Relaxed structures from a DFT study of Bi at the coincidence interface of Cu(111) with N-terminated wurtzite AlN(000-1)

They can include metastable forms and reference structures, such as a clean host or a free molecule. Learned potentials proposed many of the starting structures, and made any amorphous part.

A slab (Al36Cu88N36, net moment 5.9 μB), relaxed in r2SCAN with the first 31 atoms held:
160
Lattice="8.849 2.1896 0 -6.3207 6.5687 0 0 0 35.87" pbc="T T F"
N 1.267 1.196 14.029
N 4.219 1.945 14.029
N 7.164 2.667 14.021
N -0.851 3.387 14.015
N 2.095 4.127 14.029
N 5.051 4.865 14.015
N -2.94 5.584 14.015
N -0.003 6.316 14.021
N 2.949 7.043 14.021
Al 0.829 2.896 14.648
Al 3.787 3.656 14.648
Al -3.355 7.284 14.648
Al -4.211 4.38 14.658
Al 6.729 4.367 14.658
Al -1.257 5.089 14.658
Al 1.676 5.836 14.672
Al -0.412 8.021 14.672
Al 2.525 8.737 14.672
Cu -0.004 0.984 17.049
Cu 6.314 3.134 16.995
Cu -1.249 3.168 16.955
Cu -2.552 5.348 16.955
Cu 0.017 5.346 16.995
Cu 2.546 5.334 17.049
Cu 5.061 5.319 16.955
Cu -5.071 5.355 16.995
Cu -1.282 7.519 17.049
Cu 1.263 7.531 16.978
Cu 2.513 0.97 17.111
Cu 3.792 3.136 17.111
Cu 1.276 3.161 17.111
N 0.842 2.909 6.502
N 4.634 6.559 6.502
N -0.423 8.018 6.501
N 3.791 3.639 6.729
N 6.741 4.369 6.73
N -1.265 5.098 6.729
N 1.684 5.828 6.729
N -3.372 7.288 6.73
N 2.527 8.748 6.728
Al 1.244 1.284 7.069
Al 4.29 1.914 7.069
Al 7.104 2.61 7.067
Al -0.767 3.373 7.067
Al 2.048 4.069 7.069
Al 5.035 4.933 7.067
Al -3.008 5.53 7.067
Al -0.02 6.393 7.067
Al 3.026 7.023 7.067
N 1.265 1.201 9.018
N 4.208 1.938 9.018
N 7.165 2.668 9.015
N -0.848 3.396 9.016
N 2.108 4.128 9.018
N 5.055 4.851 9.016
N -2.947 5.59 9.016
N 0.001 6.31 9.015
N 2.943 7.046 9.015
Al 0.842 2.908 9.585
Al 3.79 3.639 9.596
Al 6.74 4.368 9.591
Al -1.264 5.098 9.592
Al 1.685 5.828 9.594
Al 4.634 6.56 9.58
Al -3.372 7.289 9.596
Al -0.423 8.018 9.583
Al 2.526 8.748 9.595
N 0.841 2.907 11.512
N 3.789 3.64 11.519
N 6.738 4.367 11.511
N -1.262 5.097 11.511
N 1.685 5.829 11.515
N 4.634 6.562 11.505
N -3.37 7.289 11.519
N -0.423 8.017 11.508
N 2.526 8.748 11.515
Al 1.263 1.203 12.104
Al 4.216 1.938 12.104
Al 7.161 2.665 12.099
Al -0.847 3.392 12.094
Al 2.102 4.127 12.104
Al 5.054 4.86 12.094
Al -2.947 5.584 12.094
Al 0 6.315 12.099
Al 2.949 7.046 12.099
Cu -0.009 2.425 19.121
Cu 5.068 2.409 19.133
Cu 7.581 2.412 19.11
Cu -3.803 4.604 19.064
Cu -1.267 4.617 19.064
Cu 1.263 4.625 19.132
Cu 3.799 4.612 19.121
Cu 6.326 4.605 19.064
Cu -5.075 6.791 19.131
Cu -2.532 6.79 19.121
Cu 0.004 6.801 19.11
Cu 2.52 6.803 19.11
Cu 2.526 2.419 19.162
Cu -2.534 3.874 21.131
Cu -1.278 1.682 21.162
Cu 1.253 1.681 21.185
Cu 3.793 1.681 21.187
Cu 6.319 1.68 21.181
Cu -0.012 3.876 21.166
Cu 2.522 3.881 21.187
Cu 5.056 3.877 21.166
Cu -3.798 6.057 21.165
Cu -1.264 6.058 21.162
Cu 1.259 6.069 21.182
Cu 3.789 6.07 21.162
Cu 2.518 8.252 21.181
Cu 2.519 0.95 23.238
Cu -0.015 0.953 23.24
Cu -1.277 3.143 23.223
Cu 1.253 3.145 23.237
Cu 3.787 3.143 23.238
Cu 6.311 3.142 23.238
Cu -5.065 5.333 23.239
Cu -2.535 5.326 23.222
Cu -0.008 5.332 23.239
Cu 2.523 5.338 23.24
Cu 5.051 5.335 23.222
Cu -1.27 7.516 23.239
Cu 1.256 7.522 23.251
Cu -0.016 2.413 25.289
Cu 2.516 2.408 25.294
Cu 5.051 2.406 25.3
Cu 7.574 2.408 25.308
Cu -3.804 4.596 25.295
Cu -1.276 4.598 25.296
Cu 1.252 4.604 25.302
Cu 3.788 4.6 25.289
Cu 6.311 4.598 25.295
Cu -5.072 6.784 25.301
Cu -2.541 6.779 25.29
Cu -0.013 6.788 25.309
Cu 2.517 6.787 25.309
Cu 1.246 1.669 27.331
Cu 3.79 1.669 27.331
Cu -2.538 3.863 27.347
Cu 2.517 3.873 27.331
Cu -1.29 1.664 27.361
Cu 6.315 1.693 27.377
Cu -0.007 3.882 27.36
Cu 5.061 3.852 27.36
Cu -3.821 6.045 27.36
Cu -1.259 6.044 27.361
Cu 1.234 6.049 27.379
Cu 3.781 6.07 27.36
Cu 2.531 8.228 27.379
Cu 0.001 0.963 29.327
Cu -1.276 3.143 29.331
Cu -2.544 5.316 29.33
Cu 2.529 5.306 29.326
Cu 5.055 5.321 29.331
Cu -1.296 7.514 29.326
Cu 1.252 7.515 29.314
Cu 2.536 0.957 29.351
Cu 1.257 3.112 29.352
Cu 3.761 3.144 29.352

A slab (Al36BiCu88N36, net moment 2.8 μB), relaxed in r2SCAN with the first 31 atoms held:
161
Lattice="8.849 2.1896 0 -6.3207 6.5687 0 0 0 35.87" pbc="T T F"
N 1.267 1.196 14.029
N 4.219 1.945 14.029
N 7.164 2.667 14.021
N -0.851 3.387 14.015
N 2.095 4.127 14.029
N 5.051 4.865 14.015
N -2.94 5.584 14.015
N -0.003 6.316 14.021
N 2.949 7.043 14.021
Al 0.829 2.896 14.648
Al 3.787 3.656 14.648
Al -3.355 7.284 14.648
Al -4.211 4.38 14.658
Al 6.729 4.367 14.658
Al -1.257 5.089 14.658
Al 1.676 5.836 14.672
Al -0.412 8.021 14.672
Al 2.525 8.737 14.672
Cu -0.004 0.984 17.049
Cu 6.314 3.134 16.995
Cu -1.249 3.168 16.955
Cu -2.552 5.348 16.955
Cu 0.017 5.346 16.995
Cu 2.546 5.334 17.049
Cu 5.061 5.319 16.955
Cu -5.071 5.355 16.995
Cu -1.282 7.519 17.049
Cu 1.263 7.531 16.978
Cu 2.513 0.97 17.111
Cu 3.792 3.136 17.111
Cu 1.276 3.161 17.111
Bi -0.04 6.277 4.951
N 0.84 2.927 6.509
N -1.165 5.194 6.525
N 1.551 5.875 6.507
N -3.353 7.285 6.51
N -0.381 7.883 6.507
N 6.742 4.367 6.579
N 4.632 6.56 6.574
N 3.795 3.642 6.714
N 2.528 8.749 6.689
Al 1.321 1.262 6.979
Al 4.218 1.867 7.02
Al 7.117 2.678 7.03
Al -0.826 3.385 6.977
Al 2.037 4.133 7.02
Al 5.101 4.901 7.049
Al -2.96 5.603 6.977
Al 2.961 6.999 7.029
Al 0.002 6.317 7.478
N 1.259 1.202 8.977
N 4.238 1.934 8.982
N 7.15 2.641 8.985
N -0.848 3.421 8.977
N 2.104 4.151 8.982
N 5.048 4.85 9.008
N -2.924 5.581 8.977
N 2.924 7.034 8.984
N 0 6.316 9.252
Al 0.836 2.91 9.534
Al -4.212 4.378 9.532
Al 6.748 4.371 9.532
Al -3.37 7.282 9.533
Al 3.788 3.637 9.564
Al 2.528 8.749 9.56
Al 5.888 1.493 9.678
Al -1.301 5.062 9.663
Al 1.728 5.816 9.678
N 0.842 2.91 11.491
N 3.785 3.636 11.502
N 6.742 4.365 11.484
N 4.632 6.566 11.484
N -3.367 7.29 11.491
N 2.524 8.746 11.498
N 5.894 1.465 11.562
N -1.274 5.085 11.556
N 1.702 5.824 11.562
Al 1.265 1.205 12.077
Al 4.201 1.941 12.109
Al 7.169 2.678 12.105
Al -0.845 3.378 12.092
Al 2.105 4.113 12.109
Al 5.056 4.861 12.067
Al -2.96 5.587 12.092
Al -0.002 6.313 12.102
Al 2.961 7.054 12.105
Cu -0.009 2.426 19.12
Cu 5.068 2.409 19.133
Cu 7.581 2.412 19.109
Cu -3.803 4.605 19.062
Cu -1.267 4.619 19.062
Cu 1.264 4.627 19.133
Cu 3.799 4.612 19.12
Cu 6.326 4.605 19.062
Cu -5.075 6.793 19.132
Cu -2.533 6.79 19.12
Cu 0.005 6.802 19.109
Cu 2.52 6.804 19.11
Cu 2.526 2.42 19.165
Cu -2.535 3.874 21.124
Cu -1.278 1.681 21.159
Cu 1.25 1.683 21.188
Cu 3.792 1.68 21.189
Cu 6.319 1.68 21.183
Cu -0.012 3.879 21.163
Cu 2.523 3.883 21.189
Cu 5.056 3.877 21.165
Cu -3.8 6.058 21.164
Cu -1.264 6.059 21.16
Cu 1.259 6.071 21.183
Cu 3.787 6.072 21.16
Cu 2.516 8.252 21.182
Cu -0.018 0.952 23.241
Cu 2.514 0.951 23.239
Cu -1.278 3.143 23.21
Cu 3.789 3.142 23.238
Cu 6.312 3.139 23.24
Cu 1.255 3.151 23.239
Cu -5.071 5.336 23.242
Cu -2.535 5.33 23.211
Cu -0.005 5.337 23.241
Cu 2.522 5.343 23.242
Cu 5.049 5.338 23.21
Cu -1.267 7.516 23.242
Cu 1.255 7.523 23.258
Cu -0.013 2.412 25.276
Cu 2.516 2.41 25.297
Cu 5.053 2.401 25.311
Cu 7.575 2.397 25.327
Cu -3.801 4.602 25.273
Cu -1.275 4.594 25.272
Cu 1.254 4.612 25.313
Cu 3.784 4.6 25.276
Cu 6.305 4.6 25.27
Cu -5.08 6.784 25.313
Cu -2.542 6.785 25.28
Cu -0.004 6.796 25.33
Cu 2.505 6.793 25.329
Cu -1.299 1.677 27.309
Cu 1.234 1.681 27.337
Cu 3.786 1.655 27.338
Cu -2.539 3.864 27.328
Cu -0.014 3.853 27.344
Cu 2.532 3.881 27.338
Cu 5.037 3.875 27.343
Cu -1.266 6.031 27.316
Cu 3.794 6.075 27.311
Cu -3.792 6.056 27.351
Cu 6.302 1.708 27.455
Cu 1.228 6.034 27.459
Cu 2.547 8.236 27.457
Cu 2.438 0.938 29.335
Cu -0.146 1.125 29.327
Cu 3.835 3.079 29.334
Cu 1.279 3.218 29.335
Cu -3.824 4.58 29.307
Cu -1.263 4.604 29.308
Cu 6.322 4.566 29.307
Cu 2.732 5.36 29.328
Cu -1.357 7.315 29.328
Cu 1.25 7.521 29.381

A slab (Al36BiCu87N36, net moment 2.8 μB), relaxed in r2SCAN with the first 31 atoms held:
160
Lattice="8.849 2.1896 0 -6.3207 6.5687 0 0 0 35.87" pbc="T T F"
N 1.267 1.196 14.029
N 4.219 1.945 14.029
N 7.164 2.667 14.021
N -0.851 3.387 14.015
N 2.095 4.127 14.029
N 5.051 4.865 14.015
N -2.94 5.584 14.015
N -0.003 6.316 14.021
N 2.949 7.043 14.021
Al 0.829 2.896 14.648
Al 3.787 3.656 14.648
Al -3.355 7.284 14.648
Al -4.211 4.38 14.658
Al 6.729 4.367 14.658
Al -1.257 5.089 14.658
Al 1.676 5.836 14.672
Al -0.412 8.021 14.672
Al 2.525 8.737 14.672
Cu -0.004 0.984 17.049
Cu 6.314 3.134 16.995
Cu -1.249 3.168 16.955
Cu -2.552 5.348 16.955
Cu 0.017 5.346 16.995
Cu 2.546 5.334 17.049
Cu 5.061 5.319 16.955
Cu -5.071 5.355 16.995
Cu -1.282 7.519 17.049
Cu 1.263 7.531 16.978
Cu 2.513 0.97 17.111
Cu 3.792 3.136 17.111
Cu 1.276 3.161 17.111
Bi 1.285 7.526 4.983
N 0.829 2.913 6.499
N 1.654 5.946 6.489
N -0.313 7.986 6.478
N 2.438 8.665 6.489
N 4.606 6.567 6.588
N 3.793 3.651 6.661
N 6.735 4.352 6.659
N -1.261 5.115 6.663
N -3.376 7.277 6.661
Al 1.19 1.222 6.94
Al 2.035 4.152 6.941
Al 4.284 1.916 6.993
Al -0.836 3.391 6.996
Al 5.083 4.92 7.067
Al -2.962 5.517 7.069
Al 7.149 2.715 7.211
Al -0.037 6.281 7.212
Al 3.016 7.025 7.206
N 1.249 1.18 8.935
N 4.234 1.93 8.945
N 2.106 4.154 8.935
N -0.845 3.395 9.014
N 5.05 4.852 9.032
N -2.952 5.591 9.032
N 7.163 2.654 9.08
N 0.006 6.323 9.08
N 2.939 7.048 9.079
Al 0.848 2.906 9.509
Al -2.109 2.194 9.588
Al 3.781 3.641 9.55
Al -1.272 5.084 9.589
Al 1.69 5.818 9.632
Al -6.312 6.565 9.632
Al 4.642 6.557 9.598
Al -3.38 7.292 9.55
Al -0.43 8.02 9.642
N 2.949 0.729 11.492
N 0.85 2.904 11.477
N 3.783 3.633 11.492
N 6.737 4.369 11.517
N -1.263 5.095 11.518
N 1.687 5.822 11.536
N 4.636 6.561 11.522
N -0.431 8.019 11.538
N 2.531 8.753 11.535
Al 1.269 1.213 12.099
Al 4.205 1.941 12.107
Al 7.16 2.672 12.105
Al -0.839 3.39 12.077
Al 2.102 4.115 12.099
Al 5.051 4.855 12.084
Al -2.947 5.59 12.084
Al -0.004 6.309 12.105
Al 2.954 7.045 12.105
Cu -0.01 2.428 19.12
Cu 5.068 2.409 19.133
Cu 7.581 2.413 19.11
Cu -3.805 4.606 19.06
Cu -1.266 4.62 19.06
Cu 1.264 4.628 19.133
Cu 3.799 4.612 19.12
Cu 6.326 4.604 19.059
Cu -5.076 6.793 19.133
Cu -2.533 6.79 19.12
Cu 0.005 6.803 19.111
Cu 2.518 6.805 19.11
Cu 2.526 2.421 19.166
Cu -2.535 3.877 21.114
Cu -1.278 1.683 21.159
Cu 1.249 1.685 21.188
Cu 3.793 1.68 21.188
Cu 6.32 1.682 21.185
Cu -0.012 3.883 21.165
Cu 2.524 3.886 21.189
Cu 5.058 3.878 21.164
Cu -3.801 6.059 21.163
Cu -1.262 6.062 21.159
Cu 1.26 6.073 21.186
Cu 3.785 6.075 21.158
Cu 2.516 8.255 21.185
Cu -0.02 0.953 23.248
Cu 2.515 0.954 23.236
Cu -1.282 3.145 23.201
Cu 3.789 3.146 23.234
Cu 6.312 3.139 23.243
Cu 1.254 3.153 23.236
Cu -5.072 5.339 23.244
Cu -2.532 5.329 23.201
Cu -0.003 5.342 23.245
Cu 2.521 5.348 23.248
Cu 5.05 5.344 23.2
Cu -1.264 7.519 23.247
Cu 1.255 7.527 23.265
Cu -0.035 2.416 25.27
Cu 2.516 2.412 25.291
Cu 5.051 2.401 25.31
Cu 7.565 2.391 25.344
Cu -3.791 4.617 25.264
Cu -1.266 4.581 25.266
Cu 1.259 4.612 25.312
Cu 3.796 4.62 25.269
Cu 6.289 4.602 25.264
Cu -5.081 6.79 25.31
Cu -2.531 6.768 25.269
Cu 0.009 6.794 25.346
Cu 2.504 6.808 25.345
Cu -1.388 1.643 27.307
Cu 3.778 1.603 27.302
Cu 1.19 1.719 27.301
Cu -2.538 3.868 27.311
Cu 2.585 3.905 27.301
Cu -1.187 5.977 27.308
Cu 3.808 6.176 27.307
Cu 0.043 3.849 27.359
Cu 5.003 3.834 27.355
Cu -3.812 6.112 27.357
Cu 6.267 1.639 27.516
Cu 1.311 6.043 27.513
Cu 2.503 8.305 27.514
Cu -0.281 1.999 29.323
Cu -1.175 4.36 29.35
Cu 6.055 4.628 29.349
Cu -3.644 4.8 29.348
Cu 3.561 5.042 29.322
Cu -2.045 6.757 29.324
Cu 2.051 1.01 29.371
Cu 3.97 2.704 29.37
Cu 1.541 3.518 29.372

A slab (Al36Cu88N36, net moment 5.9 μB), relaxed in r2SCAN with the first 31 atoms held:
160
Lattice="8.849 2.1896 0 -6.3207 6.5687 0 0 0 35.87" pbc="T T F"
N 1.267 1.196 14.029
N 4.219 1.945 14.029
N 7.164 2.667 14.021
N -0.851 3.387 14.015
N 2.095 4.127 14.029
N 5.051 4.865 14.015
N -2.94 5.584 14.015
N -0.003 6.316 14.021
N 2.949 7.043 14.021
Al 0.829 2.896 14.648
Al 3.787 3.656 14.648
Al -3.355 7.284 14.648
Al -4.211 4.38 14.658
Al 6.729 4.367 14.658
Al -1.257 5.089 14.658
Al 1.676 5.836 14.672
Al -0.412 8.021 14.672
Al 2.525 8.737 14.672
Cu -0.004 0.984 17.049
Cu 6.314 3.134 16.995
Cu -1.249 3.168 16.955
Cu -2.552 5.348 16.955
Cu 0.017 5.346 16.995
Cu 2.546 5.334 17.049
Cu 5.061 5.319 16.955
Cu -5.071 5.355 16.995
Cu -1.282 7.519 17.049
Cu 1.263 7.531 16.978
Cu 2.513 0.97 17.111
Cu 3.792 3.136 17.111
Cu 1.276 3.161 17.111
N 0.842 2.909 6.502
N 4.634 6.559 6.502
N -0.423 8.018 6.501
N 3.791 3.639 6.729
N 6.741 4.369 6.729
N -1.265 5.098 6.729
N 1.684 5.828 6.728
N -3.372 7.288 6.729
N 2.527 8.748 6.728
Al 1.244 1.284 7.069
Al 4.29 1.914 7.068
Al 7.104 2.61 7.066
Al -0.767 3.373 7.067
Al 2.048 4.07 7.069
Al 5.036 4.933 7.067
Al -3.008 5.53 7.067
Al -0.02 6.393 7.066
Al 3.025 7.023 7.066
N 1.265 1.201 9.017
N 4.208 1.938 9.017
N 7.166 2.669 9.015
N -0.848 3.396 9.016
N 2.109 4.129 9.017
N 5.055 4.851 9.016
N -2.947 5.59 9.016
N 0.001 6.31 9.015
N 2.943 7.047 9.015
Al 0.842 2.908 9.585
Al 3.79 3.639 9.596
Al 6.74 4.368 9.592
Al -1.264 5.098 9.592
Al 1.685 5.829 9.594
Al 4.634 6.56 9.58
Al -3.372 7.289 9.596
Al -0.423 8.018 9.583
Al 2.527 8.748 9.594
N 0.842 2.907 11.512
N 3.789 3.64 11.519
N 6.738 4.367 11.511
N -1.262 5.097 11.512
N 1.685 5.829 11.515
N 4.634 6.562 11.505
N -3.37 7.29 11.519
N -0.423 8.017 11.508
N 2.526 8.749 11.515
Al 1.263 1.203 12.104
Al 4.216 1.938 12.104
Al 7.161 2.665 12.099
Al -0.847 3.392 12.094
Al 2.102 4.127 12.104
Al 5.054 4.86 12.094
Al -2.947 5.584 12.094
Al 0 6.315 12.099
Al 2.949 7.046 12.099
Cu -0.01 2.424 19.118
Cu 5.067 2.408 19.135
Cu 7.58 2.41 19.107
Cu -3.805 4.605 19.064
Cu -1.268 4.617 19.06
Cu 1.264 4.625 19.134
Cu 3.798 4.612 19.123
Cu 6.324 4.603 19.061
Cu -5.075 6.793 19.133
Cu -2.534 6.789 19.121
Cu 0.005 6.801 19.108
Cu 2.52 6.803 19.111
Cu 2.525 2.421 19.166
Cu -2.537 3.873 21.12
Cu -1.28 1.678 21.154
Cu 1.251 1.684 21.191
Cu 3.79 1.68 21.189
Cu 6.321 1.678 21.182
Cu -0.014 3.874 21.16
Cu 2.521 3.886 21.197
Cu 5.054 3.876 21.166
Cu -3.802 6.058 21.168
Cu -1.263 6.058 21.154
Cu 1.261 6.069 21.183
Cu 3.786 6.073 21.168
Cu 2.517 8.252 21.182
Cu -0.021 0.952 23.238
Cu 2.514 0.953 23.248
Cu -1.283 3.135 23.202
Cu 1.252 3.147 23.245
Cu 3.783 3.146 23.244
Cu 6.307 3.139 23.234
Cu -2.532 5.33 23.203
Cu -0.001 5.323 23.226
Cu 5.051 5.339 23.212
Cu -1.268 7.516 23.233
Cu -5.077 5.338 23.252
Cu 2.522 5.348 23.264
Cu 1.261 7.516 23.258
Cu -0.03 2.402 25.281
Cu 2.511 2.411 25.315
Cu 5.044 2.406 25.301
Cu 7.566 2.386 25.308
Cu -3.792 4.623 25.259
Cu -1.266 4.57 25.255
Cu 1.27 4.604 25.328
Cu 3.804 4.622 25.29
Cu 6.297 4.596 25.279
Cu 0 6.742 25.283
Cu -5.104 6.794 25.314
Cu -2.526 6.782 25.276
Cu 2.491 6.804 25.394
Cu -1.359 1.618 27.312
Cu 3.786 1.649 27.338
Cu 0.043 3.826 27.337
Cu -2.524 3.879 27.317
Cu 2.625 3.914 27.331
Cu -1.237 5.952 27.306
Cu -3.838 6.15 27.3
Cu 3.847 6.191 27.322
Cu -0.025 8.082 27.299
Cu 1.198 1.713 27.357
Cu 5.06 3.85 27.39
Cu 1.311 5.99 27.641
Cu 2.478 8.287 27.609
Cu 6.542 2.566 29.332
Cu -3.415 5.084 29.34
Cu -1.592 7.08 29.339
Cu 2.305 1.076 29.356
Cu -0.319 1.993 29.374
Cu 4.049 2.89 29.442
Cu 1.523 3.545 29.366
Cu -1.03 4.465 29.357
Cu 5.996 4.884 29.438
Cu 3.471 5.199 29.361

A slab (Al36BiCu87N36, net moment 2.8 μB), relaxed in r2SCAN with the first 31 atoms held:
160
Lattice="8.849 2.1896 0 -6.3207 6.5687 0 0 0 35.87" pbc="T T F"
N 1.267 1.196 14.029
N 4.219 1.945 14.029
N 7.164 2.667 14.021
N -0.851 3.387 14.015
N 2.095 4.127 14.029
N 5.051 4.865 14.015
N -2.94 5.584 14.015
N -0.003 6.316 14.021
N 2.949 7.043 14.021
Al 0.829 2.896 14.648
Al 3.787 3.656 14.648
Al -3.355 7.284 14.648
Al -4.211 4.38 14.658
Al 6.729 4.367 14.658
Al -1.257 5.089 14.658
Al 1.676 5.836 14.672
Al -0.412 8.021 14.672
Al 2.525 8.737 14.672
Cu -0.004 0.984 17.049
Cu 6.314 3.134 16.995
Cu -1.249 3.168 16.955
Cu -2.552 5.348 16.955
Cu 0.017 5.346 16.995
Cu 2.546 5.334 17.049
Cu 5.061 5.319 16.955
Cu -5.071 5.355 16.995
Cu -1.282 7.519 17.049
Cu 1.263 7.531 16.978
Cu 2.513 0.97 17.111
Cu 3.792 3.136 17.111
Cu 1.276 3.161 17.111
Bi 2.91 7.051 4.95
N 0.836 2.911 6.535
N 1.787 5.922 6.518
N 4.5 6.599 6.504
N -0.403 8.013 6.48
N 2.565 8.614 6.516
N 3.789 3.649 6.555
N -3.377 7.284 6.581
N 6.739 4.372 6.701
N -1.268 5.098 6.696
Al 4.245 1.937 6.938
Al 1.261 1.224 6.982
Al 7.158 2.597 7.009
Al 2.103 4.109 6.974
Al 4.995 4.868 7.029
Al -3.005 5.598 7.036
Al 0.031 6.375 7.01
Al -0.779 3.379 7.086
Al 2.952 7.045 7.476
N 1.246 1.186 8.976
N 4.213 1.936 8.973
N 7.186 2.663 8.977
N -0.851 3.397 9.016
N 2.1 4.152 8.975
N 5.053 4.882 8.983
N -2.966 5.566 8.985
N 0.021 6.304 8.977
N 2.949 7.045 9.25
Al 0.856 2.905 9.537
Al 3.784 3.635 9.528
Al -3.374 7.296 9.533
Al -0.426 8.019 9.532
Al 6.734 4.362 9.564
Al -1.264 5.107 9.564
Al -0.009 0.039 9.669
Al -4.173 4.357 9.677
Al 1.652 5.79 9.668
N 0.845 2.906 11.491
N 3.789 3.644 11.489
N 6.734 4.364 11.495
N -1.264 5.101 11.495
N -3.372 7.287 11.491
N -0.419 8.016 11.486
N -0.007 0.007 11.558
N -4.198 4.368 11.559
N 1.673 5.818 11.558
Al 1.273 1.214 12.104
Al 4.215 1.938 12.072
Al 7.148 2.668 12.104
Al -0.844 3.391 12.073
Al 2.106 4.113 12.104
Al 5.056 4.845 12.101
Al -2.937 5.596 12.101
Al -0.012 6.319 12.104
Al 2.947 7.047 12.102
Cu -0.009 2.426 19.12
Cu 5.069 2.408 19.133
Cu 7.581 2.411 19.11
Cu -3.804 4.604 19.06
Cu -1.265 4.618 19.06
Cu 1.265 4.626 19.134
Cu 3.8 4.61 19.12
Cu 6.327 4.602 19.059
Cu -5.075 6.792 19.132
Cu -2.532 6.788 19.12
Cu 0.006 6.801 19.111
Cu 2.519 6.803 19.11
Cu 2.527 2.419 19.165
Cu -2.533 3.874 21.114
Cu -1.276 1.679 21.159
Cu 1.251 1.683 21.188
Cu 3.794 1.677 21.188
Cu 6.321 1.679 21.185
Cu -0.011 3.88 21.166
Cu 2.525 3.883 21.189
Cu 5.06 3.875 21.164
Cu -3.8 6.056 21.164
Cu -1.261 6.059 21.16
Cu 1.261 6.07 21.186
Cu 3.787 6.073 21.159
Cu 2.517 8.252 21.185
Cu -0.017 0.949 23.248
Cu 2.518 0.95 23.236
Cu -1.28 3.141 23.201
Cu 1.256 3.149 23.237
Cu 3.791 3.142 23.235
Cu 6.314 3.136 23.243
Cu -5.07 5.335 23.245
Cu -2.53 5.325 23.201
Cu -0.001 5.338 23.246
Cu 2.523 5.345 23.248
Cu 5.053 5.34 23.201
Cu -1.262 7.515 23.248
Cu 1.257 7.522 23.265
Cu -0.033 2.41 25.27
Cu 2.519 2.407 25.291
Cu 5.054 2.397 25.309
Cu 7.567 2.388 25.342
Cu -3.789 4.613 25.265
Cu -1.264 4.577 25.266
Cu 1.262 4.607 25.312
Cu 3.798 4.615 25.269
Cu 6.292 4.598 25.265
Cu -5.078 6.785 25.311
Cu -2.529 6.763 25.27
Cu 0.012 6.789 25.347
Cu 2.506 6.802 25.345
Cu -1.385 1.637 27.307
Cu 3.782 1.597 27.302
Cu 1.192 1.714 27.301
Cu -2.535 3.863 27.312
Cu 2.589 3.898 27.302
Cu -1.185 5.972 27.309
Cu 3.811 6.17 27.306
Cu 0.044 3.843 27.358
Cu 5.006 3.829 27.357
Cu -3.81 6.108 27.359
Cu 6.269 1.633 27.516
Cu 1.313 6.035 27.518
Cu 2.504 8.299 27.504
Cu -0.278 1.998 29.322
Cu 6.06 4.624 29.35
Cu -3.639 4.795 29.349
Cu 3.568 5.037 29.322
Cu -2.044 6.752 29.325
Cu 2.054 1.011 29.372
Cu 3.971 2.7 29.371
Cu 1.543 3.518 29.372
Cu -1.172 4.357 29.35
